First-principles data

| Compound | Space group | Functional | Result |
|---|---|---|---|
| GaIrV | #63 | DFT-r2SCAN | atomic volume 14 A^3/atom |
| As2F13FeH3O | #62 | DFT-HSE06 | calculated energy gap 3.3 eV |